First-principles data

Formula; Symmetry; Method; Density of states at the Fermi energy [per eV per atom]
YRh2IrC; P4/mmm, tetragonal; r²SCAN; 0.15
Y2NiCu; Amm2, orthorhombic; r²SCAN; 0.62